LuLaO3 (space group P3m1, #156) (+2.4% biaxial strain in the (0001) plane, other dimensions held) was studied in TPSS, where its calculated E_g (direct) equals 4.300 eV. Measurements on unstrained LuLaO3 (perovskite, Pnma) find an optical gap of 5.6 eV.
ZrSnMg2S2O4 (space group I4/m, #87) was studied in HSE06@PBE, where its calculated E_g (direct) equals 3.479 eV.